Simulation summary

DFT-r2SCAN gives an O atom (bonded to 1 In and 2 Ga at 1.87 to 2.23 Å) in low-density amorphous InGaZnO₄ (5.24 g/cm³) (quenched structure 1, no defects) (remark: such values missed their lab check; a learned potential made the glass) a ¹⁷O NMR quadrupolar coupling parameter C_Q of 5.55 MHz and an asymmetry parameter of the nuclear quadrupole interaction of 0.80.